Q: What does DFT (PBEsol) give for Mn6SiSnC2 (P4/mmm)?
A: The density of states within about 0.2 eV of the Fermi level is 0.694 states/eV per atom, the spin polarisation near the Fermi level is -37.11 % and the largest spin moment on one atom is 0.995 μB.

Q: What does DFT (PBE) give for ordered Sc0.8In0.2N (R-3m) (biaxially strained by +2% in the (0001) plane)?
A: The calculated smallest direct gap is 1.536 eV.